1. Pb2ZrTiO6 [Cc]: r2SCAN electron density of states mass 3.5 m_e, effective density of conduction states at 300 K 1.6e+20 per cm³, distance to the next conduction band 0.00 eV, hole mass 0.78 m_e, hole density of states mass 0.93 m_e, effective density of valence states at 300 K 2.2e+19 per cm³
2. YScCTe [P-3m1]: HSE06 calculated band gap 0.00 eV
3. Sc₂HfCuAu₂Zn₃ [Amm2]: r2SCAN elastic constant (C11) 126 GPa, elastic constant (C12) 109 GPa, elastic constant (C13) 106 GPa, elastic constant (C22) 162 GPa, elastic constant (C23) 95.9 GPa, elastic constant (C33) 158 GPa
4. lanthanum copper sulfide (LaCuS₂) [P2₁/c]: r2SCAN hydrostatic bulk modulus 70.1 GPa